Calculated properties

Compound	Symmetry	Case	Functional	Remark	Result
CdCuAl4O8	F-43m	-	DFT (PBE)	-	lattice parameter along the a axis 8.337 Å; crystallographic density Dx 4.722 g cm⁻³; mean NN distance 1.956 Å; shortest Cu–neighbor distance in the first coordination shell 2.027 Å; maximum first-shell bond length around copper 2.027 Å
SnIn₃Cu₄	Pmm2	-	DFT-LDA	-	DOS near EF (about ±0.2 eV) 0.319 states/eV per atom
SnMoSi	P3₂12	-1% biaxial strain parallel to (0001)	MACE-MPA-0 (machine-learned potential)	without LO-TO splitting	maximum zone-center phonon frequency (no LO-TO splitting) 256 cm-1
WTa₅N₆	P-31m	-	SevenNet-l3i5 (machine-learned potential)	without LO-TO splitting	maximum zone-center phonon frequency (no LO-TO splitting) 658 cm-1
SiCO4	P21	-	DFT (PBEsol)	-	formation energy -1.83 eV/atom
BiSb5Se9	-	sheet, +2.4% uniaxial strain in its plane, at right angles to a shortest lattice vector	WC	doubtful	harmonic mean of the directional hole effective masses 0.630 mₑ
InScYN₃	C2/m	-	PET-MAD-S 1.6 (machine-learned potential)	-	volume per atom 12.9 Å3/atom
Ga₆N₅P	P3m1	-	GFN1-xTB (tight binding)	-	Hill-averaged shear modulus GH 41.24 GPa; E_VRH 106.5 GPa; elastic constant C11 142.2 GPa; elastic constant C12 56.73 GPa; elastic constant C13 48.68 GPa; elastic constant C33 175.2 GPa
AlGaIn₂Sb₄	Pmm2	+1% uniaxial deformation along [010]	DFT-LDA	-	volume per atom 31.0 Å3/atom
CdSSe4	Pmn21	+0.8% uniaxial strain along [100]	DFT-LDA	-	harmonic mean of the directional hole effective masses 0.426 mₑ
ZrSi₂O₆	C222	+1.2% biaxial strain parallel to (001)	DFT-LDA	-	volume per atom 17.0 Å3/atom
Ni₂PAsS₂	P2₁	+1% biaxial strain parallel to (001)	DFT (PBE)	-	theoretical bandgap energy 0.00 eV
Pb₄Ag₄Gd₃	C2/m	-	PBE+U	-	largest single-site spin moment (m_max) 6.950 Bohr magnetons
Mn₂K₂RbF₇	I4/mmm	+0.5% biaxial strain parallel to (001)	PBE0	not the ground state	largest single-site spin moment (m_max) 4.247 Bohr magnetons
Pb₂BiLiO₆	P4/mmm	-	MACE-MPA-0 (machine-learned potential)	-	formation energy -0.96 eV/atom
TiNb	R-3m	-	rev-vdW-DF2	-	DOS near EF (about ±0.4 eV) 1.652 states/eV per atom
WSnSeTe₃	P3m1	-	rev-vdW-DF2	-	crystallographic density Dx 7.764 g cm⁻³; mean NN distance 2.822 Å; lattice parameter along the a axis 3.607 Å; length of lattice vector c 14.51 Å; mean bond length between the W site and its 6 nearest neighbours 2.750 Å
V₃Al₃N₈	P-6	under +0.75% shear between [1-100] and [0001]	AM05	doubtful	DOS near EF (about ±0.4 eV) 0.164 states/eV per atom
Cu₃Co	Cmmm	-	DFT (PBEsol)	-	DOS near EF (about ±0.2 eV) 0.680 states/eV per atom; spin polarization P close to the Fermi level -47.96 %; Hill-averaged shear modulus GH 70.51 GPa; E_VRH 187.1 GPa; largest single-site spin moment (m_max) 1.321 Bohr magnetons; polycrystalline Poisson's ratio ν (Hill average) 0.327
In₂PbCeO₆	R32	-	SevenNet-0 (machine-learned potential)	-	formation energy -1.91 eV/atom
Ge₂SnTiO₆	Pmm2	-	r2SCAN meta-GGA	-	theoretical bandgap energy 2.01 eV
GeSb2Se2Te2	Imm2	-	revTPSS	-	theoretical bandgap energy 0.00 eV
VScSe₂Te₂	P-6m2	-	PBE+D3(BJ)	-	formation energy -0.67 eV/atom
scandium tantalate	Cmmm	+0.8% biaxial strain parallel to (001)	DFT (PBEsol)	-	maximum first-shell bond length around scandium 2.164 Å; strain component in the direction normal to (001) -0.454 %